With r2SCAN+rVV10, we obtain for the etch step CF3I(g) → CF3 (on 1 Ge) + I (on 1 Ge) (CF3I breaking its C-I bond) on bare Ge(111), with adatoms and rest atoms (2×2) (1.66 nm² cell) (remark: not checked against measurements) a forward barrier from the adsorbed state of 0.53 eV, an E(TS) − E(separated reactants) of 0.10 eV and an energy barrier for the reverse reaction of 2.17 eV. With HSE06-D3(BJ)//r2SCAN+rVV10, we obtain for the etch step (*O)2SiF2 + Cl2(g) → (*O)SiClF2 + *OCl (Cl2 breaking the Si-O back bond; once the site has reacted with 1 HF) on F/α-cristobalite SiO2(101) at a coverage of 4.9 nm⁻² (simulation box with 1.63 nm² in-plane area) (remark: r2SCAN+rVV10 missed its lab check on barriers; a higher saddle may lie on the way; a lower path may exist) a forward barrier from the adsorbed state of 2.99 eV, an E(TS) − E(separated reactants) of 2.72 eV, an energy barrier for the reverse reaction of 1.61 eV and a ΔE‡_overall (maximum of E_j − E_i with state j after state i) of 2.99 eV. Calculations on the etch step (*N)2(*NH)Si(NH2) + HF(g) + HF(g) → (*N)(*NH)SiF(NH2) + *NH + HF(g) (HF breaking the Si-N back bond (to *N), with a second HF as the proton's relay) on β-Si3N4(0001) with 6.0 NH2 and 6.0 NH per nm² (1.50 nm² cell) with rev-vdW-DF2//r2SCAN+rVV10 (remark: r2SCAN+rVV10 missed its lab check on barriers; a higher saddle may lie on the way; the saddle covers only a later part of the step) yield an activation energy E_a, referenced to the adsorbed state of 1.95 eV and an energy of the transition state relative to the isolated reactants of 0.46 eV. With r2SCAN+rVV10, we obtain for the reaction O-H* + SiH3(NiPr2) → O-SiH3* + HNiPr2 (first ligand exchange) on hydroxylated bixbyite In2O3(111), with 3.4 bridging OH per nm² (1.78 nm² cell) (remark: this method missed its lab check on barriers; a barrierless path may exist; a lower path may exist; the saddle may be that of another motion) an E_a (relative to the adsorbed state) of 0.37 eV, an apparent activation energy (TS relative to the separated reactants) of -0.47 eV and a reverse barrier from the adsorbed products of 0.81 eV. With rev-vdW-DF2//r2SCAN+rVV10, we obtain for the reaction AlCl3 → AlCl2* + Cl* (dissociative adsorption) on bare HfO2(-111) (monoclinic) (simulation box cross-sectional area: 1.31 nm2) (remark: r2SCAN+rVV10 missed its lab check on barriers; a higher saddle may lie on the way; the saddle covers only a later part of the step) a forward barrier from the adsorbed state of 0.47 eV and a ΔE‡ relative to separated reactants of -2.76 eV. Calculations on the reaction Cl* + H* → HCl(g) (recombinative desorption) at a threefold atom at the trench's edge and the dimer atom that it bears (In-Cl and As-H) on β2(2×4) reconstruction of otherwise bare InAs(001) (slab model with a 2.96 nm² lateral cell) with RPBE//r2SCAN+rVV10 (remark: r2SCAN+rVV10 missed its lab check on barriers) yield a forward activation energy of 0.96 eV, a reverse barrier from the adsorbed products of 0.19 eV and an overall barrier height, largest energy difference between any state and a later, higher one, counting desorption of 0.96 eV. With r2SCAN+rVV10, we obtain for the reaction F* + H* → HF(g) (recombinative desorption) at two neighbouring top atoms (Ge-F and Ge-H) on otherwise H-covered Si(111) (1.15 nm² cell) (remark: this method missed its lab check on barriers; a state with two lone dangling bonds may have a lower, spin-polarized form) a forward activation energy of 1.84 eV, a reverse barrier from the adsorbed products of 0.11 eV and an overall barrier height, largest energy difference between any state and a later, higher one, counting desorption of 2.13 eV. With ωB97M-V//r2SCAN+rVV10, we obtain for the reaction O-SnMe3* + H2O → O-SnMe2(OH)* + CH4 (co-reactant's ligand exchange; following O-H* + SnMe4 → O-SnMe3* + CH4; the grafted Sn is bonded to one O of the surface) on hydroxylated rutile SnO2(110), with 4.7 terminal OH and 4.7 bridging OH per nm² (1.29 nm² cell) (remark: r2SCAN+rVV10 missed its lab check on barriers; other bonds change too; sensitive to the slab's thickness) an E_a (relative to the adsorbed state) of 1.75 eV, an apparent activation energy (TS relative to the separated reactants) of 1.08 eV and a reverse barrier from the adsorbed products of 2.17 eV. Calculations on the etch step (*Si)2(*SiCl)SiCl + CF3(g) → (*Si)2SiCl(CF3) + *SiCl• (CF3• breaking the Si-Si dimer bond) on Si(100)-(2×1):Cl with one Cl per dimer atom (simulation box with 1.18 nm² in-plane area) with rev-vdW-DF2//r2SCAN+rVV10 (remark: r2SCAN+rVV10 missed its lab check on barriers; a lower path may exist; semilocal DFT tends to lower or remove radicals' barriers) yield a forward barrier from the adsorbed state of 0.64 eV, an E(TS) − E(separated reactants) of 0.49 eV, an energy barrier for the reverse reaction of 0.82 eV and a ΔE‡_overall (maximum of E_j − E_i with state j after state i) of 0.64 eV. With RPBE//r2SCAN+rVV10, we obtain for the reaction OH* → O* + H* (ligand's decomposition on a metal; following H2O → OH* + H) on clean platinum (111) surface (slab model with a 1.07 nm² lateral cell) (remark: not checked against measurements; its electronic state is in doubt) a forward activation energy of 1.00 eV and an activation energy for the back reaction of 0.59 eV. Calculations on the ligand transfer F* + BBr3 → Br* + BFBr2, which hands Br to a top Al atom (originally bonded to 6 F) on α-AlF3(01-12) at its sixfold site (1.92 nm² cell) with HSE06-D3(BJ)//r2SCAN+rVV10 (remark: r2SCAN+rVV10 missed its lab check on barriers) yield an activation energy E_a, referenced to the adsorbed state of 0.61 eV, an energy of the transition state relative to the isolated reactants of -0.48 eV and a reverse barrier from the adsorbed products of 0.88 eV. With r2SCAN+rVV10, we obtain for the reaction SiH4(g) → SiH3* + H* (dissociative adsorption; SiH3 goes to the N rest atom and H to the In adatom) at an adatom and the nearest rest atom (bare In and bare N) on clean InN(000-1) with a 2×2 In-adatom reconstruction (slab model with a 1.30 nm² lateral cell) (remark: this method missed its lab check on barriers) an E_a (relative to the adsorbed state) of 0.00 eV, an apparent activation energy (TS relative to the separated reactants) of -0.77 eV, an activation energy for the back reaction of 2.50 eV and an overall barrier height, largest energy difference between any state and a later, higher one of 0.00 eV. With r2SCAN+rVV10, we obtain for the reaction O-H* + TiCl4 → O-TiCl3* + HCl (first ligand exchange) on AlN(10-10) slab whose top Al atoms each carry one OH and whose top N atoms each carry one H (simulation box cross-sectional area: 0.93 nm2) (remark: this method missed its lab check on barriers; a higher saddle may lie on the way; other bonds change too) a forward barrier from the adsorbed state of 0.92 eV, a ΔE‡ relative to separated reactants of -0.80 eV and an E_b,rev from an intermediate state of 0.54 eV. Calculations on the reaction O-AlMe2* + H2O → O-AlMe(OH)* + CH4 (co-reactant's ligand exchange; following O-H* + AlMe3 → O-AlMe2* + CH4; the grafted Al is bonded to one O and one OH of the surface) on hydroxylated hexagonal La2O3(0001), with 10.0 OH per nm² (1.20 nm² cell) with ωB97M-V//r2SCAN+rVV10 (remark: r2SCAN+rVV10 missed its lab check on barriers; a higher saddle may lie on the way; the barrier may be largely the molecule's release from another site) yield an E_a (relative to the adsorbed state) of 1.19 eV, an apparent activation energy (TS relative to the separated reactants) of 0.22 eV and a reverse barrier from the adsorbed products of 1.99 eV. With RPBE//r2SCAN+rVV10, we obtain for the reaction O-H* + Ni(iPr-amd)2 → O-Ni(iPr-amd)* + HiPr-amd (first ligand exchange; iPr-amd = N,N'-diisopropylacetamidinato) on OH-terminated α-Al2O3(0001) with a bridging-OH coverage of 15.3 per nm² (slab model with a 1.37 nm² lateral cell) (remark: r2SCAN+rVV10 missed its lab check on barriers; a higher saddle may lie on the way; a spin crossing wasn't calculated; crowded by its periodic images) an E_a (relative to the adsorbed state) of 1.62 eV, an apparent activation energy (TS relative to the separated reactants) of 2.71 eV and a reverse barrier from the adsorbed products of 0.76 eV. With HSE06-D3(BJ)//r2SCAN+rVV10, we obtain for the ligand transfer F* + AlCl(CH3)2 → Cl* + AlF(CH3)2, which hands Cl to a top Sc atom (originally bonded to 6 F) on ScF3(100) at its sixfold site (1.62 nm² cell) (remark: r2SCAN+rVV10 missed its lab check on barriers; a higher saddle may lie on the way; a lower path may exist) an activation energy E_a, referenced to the adsorbed state of 0.67 eV, an energy of the transition state relative to the isolated reactants of -1.57 eV, a reverse barrier from the adsorbed products of 1.01 eV and a maximum energy climb along the path through desorption, from any state to a later one of 2.48 eV.